Computed values

r²SCAN predicts that CoAs2 in Pnnm (r2SCAN structure, axes c < a < b) has an average Fermi velocity of 4.68 ×10⁵ m/s.
r2SCAN on r2SCAN+rVV10 geometries gives the reaction Si-OH + H2 → Si-H + H2O of one molecule with one Si-OH bond in amorphous SiO2 with one OH group to six Si (modelled as Si36O75H6) (at one 1.61 Å bond picked as typical, with the attacked Si bonded to 4 O, and the leaving O to 1 H and 1 Si at an angle of 127° to the bond) (remark: the same calculation in r2SCAN+rVV10 missed its lab check on reaction energies; the glass is a bond-switching model) an E(reacted glass) + E(gas-phase by-product) − E(pristine glass) − E(gas-phase reactant) of 1.12 eV.
r2SCAN + dilute-defect thermodynamics gives the Si_{Ni} defect in cubic Ni3Si (trinickel silicide) in Pm-3m, no. 221 (remark: not checked against measurements) an E_f,eff (low T, stoichiometric composition) of 1.05 eV.
r2SCAN+rVV10 predicts that a Pca2_1 Hf0.5Zr0.5O2 (100) slab in vacuum (6 cation layers) (polarization along c, alternating Hf and Zr planes, 1 O per 26 Å² cell on each surface replaced by 2 F each) (remark: not checked against measurements) has an average net cation charge from Bader analysis in cation layer 1, counted from the face with positive bound charge of 2.68 e, an average net cation charge from Bader analysis in cation layer 2, counted from the face with positive bound charge of 2.67 e, an average net cation charge from Bader analysis in cation layer 3, counted from the face with positive bound charge of 2.67 e, an average net cation charge from Bader analysis in cation layer 4, counted from the face with positive bound charge of 2.67 e, an average net cation charge from Bader analysis in cation layer 5, counted from the face with positive bound charge of 2.67 e and an average net cation charge from Bader analysis in cation layer 6, counted from the face with positive bound charge of 2.68 e.